Task: estimate the r2SCAN meta-GGA result for ZrVO3(PO4) in Pca21.
Answer: theoretical minimum direct band gap 3.51 eV

Task: estimate the r2SCAN meta-GGA result for lead bromide chloride (PbBrCl) in F-43m.
Answer: theoretical minimum direct band gap 3.84 eV